Calculated properties

Compound  System  Functional  Remark  Result
layered hexagonal (held flat) Al0.83Sc0.17N with In on 12.5% of the cation sites  stress-free, one quasi-random Al34Sc8In6N48 cell  HSE06 on r²SCAN+rVV10 geometries  this method missed its lab check  calculated electronic band gap (counting any defect levels) 3.4 eV
rutile TiO$_2$ with 1 Ti replaced by Al and 1 interstitial hydrogen in a supercell of 8 formula units  lowest-energy configuration sampled, (001) thin film at -2% biaxial epitaxial strain, space group P1, axes referred to ideal rutile with a ≤ b, monodomain at 0 K and constant strain  LDA  the same calculation in r2SCAN+rVV10 missed its lab check; r2SCAN+rVV10 missed a lab check of how strain shifts anatase's soft mode; undoped rutile TiO2 comes out much too soft  out-of-plane induced polarization at 1 MV/cm (softer sense) 8.71 μC/cm2; out-of-plane energy storage density at 1 MV/cm (softer polarity) 4.30 J/cm³
unmodified α-Al$_2$O$_3$(0001) surface  reaction Al* + 3 HCl(g) + NH3(g) → Al vacancy holding 3 H + AlCl3(NH3)(g) at a top Al atom (originally bonded to 3 O), simulation cell with a 1.37 nm² cross-section parallel to the surface  RPBE//r²SCAN+rVV10  not checked against measurements  overall reaction energy, normalised to the number of atoms removed -2.59 eV
gas-phase dissociative electron attachment e⁻ + Hf(OMe)4(OH2) → Hf(OMe)3(OH2)⁻ (as loosely held pieces) + OCH3  -  r²SCAN-D4//ωB97X-D3(BJ)  not checked against measurements  thermochemical reaction threshold ΔE(0 K) 4.70 eV